First-principles data

We ran r2SCAN+rVV10 on the copper platinum chromium sulfide CuPt3CrS5 [C2/m] and found that its volume is 18 Å³ per atom.
We ran DFT (r2SCAN) on the cobalt iron vanadium oxide CoFeVO5 [Pnma] and found that its volume is 13 Å³ per atom.